First-principles data

Formula; Symmetry; Method; Result; measured
2H-PbI2; P-3m1; r²SCAN+rVV10 shifted to the HSE06 gap; "n_o(589 nm) 2.68; real part of the refractive index for E ∥ c at 589 nm 2.62"; refractive index = 2.8 (at 589 nm, in the basal plane), refractive index = 2.13 (at 589 nm, along c)
Cs2Cd2S3; C2/m; r²SCAN+rVV10 shifted to the HSE06 gap; "refractive index (589 nm, 24° from c) 2.16; n (E ∥ b, λ = 589 nm) 2.25; refractive index n at 10° from [100] (λ = 589 nm) 2.28"; -
Rb4Ac3PuO8; R-3m; r²SCAN shifted to the HSE06 gap; "n_o(589 nm) 1.96; real part of the refractive index for E ∥ c at 589 nm 1.85"; -
Fe5W(PO4)6; P1; r²SCAN+U shifted to the HSE06 gap; "refractive index n at 57° from [100] (λ = 589 nm) 1.93; principal refractive index at 589 nm (54° from b) 1.95; refractive index n at 34° from [100] (λ = 589 nm) 2.06"; -
KAgBeBr4; P21/m; r²SCAN+rVV10 shifted to the HSE06 gap; "n (E ∥ b, λ = 589 nm) 1.86; refractive index (589 nm, 45° from c) 1.87; refractive index n at 28° from [100] (λ = 589 nm) 1.90"; -
In2GeSe4; C2/m; r²SCAN+rVV10 shifted to the HSE06 gap; "refractive index (589 nm, 3° from c) 3.70; n (E ∥ b, λ = 589 nm) 3.84; RI at 589 nm (almost normal to the bc plane) 3.96"; -
Ba2Ca2BiSbO; I4mm; r²SCAN shifted to the HSE06 gap+SOC; "n_o(589 nm) 3.37; real part of the refractive index for E ∥ c at 589 nm 3.48"; -
rubidium lithium technetium bromide (RbLiTcBr6); P-31c; r²SCAN+rVV10 shifted to the HSE06 gap; "n_o(589 nm) 2.09; real part of the refractive index for E ∥ c at 589 nm 2.03"; -
barium scandium fluoride (BaSc2F8); C2; r²SCAN shifted to the HSE06 gap; "refractive index (589 nm, 23° from c) 1.50; n (E ∥ b, λ = 589 nm) 1.50; refractive index n at 12° from [100] (λ = 589 nm) 1.52"; -
rubidium potassium arsenide (RbKAs3); Fmmm; r²SCAN+rVV10 shifted to the HSE06 gap; "refractive index along the a axis at 589 nm 1.40; n (E ∥ b, λ = 589 nm) 1.92; real part of the refractive index for E ∥ c at 589 nm 0.16"; -
orthorhombic cordierite Mg2Al4Si5O18; -; r²SCAN shifted to the HSE06 gap; "refractive index along the a axis at 589 nm 1.51; n (E ∥ b, λ = 589 nm) 1.52; real part of the refractive index for E ∥ c at 589 nm 1.51"; refractive index = 1.54 (cordierite, approximate mean index)
La3O3Se; R-3; r²SCAN shifted to the HSE06 gap; "n_o(589 nm) 1.98; real part of the refractive index for E ∥ c at 589 nm 1.81"; -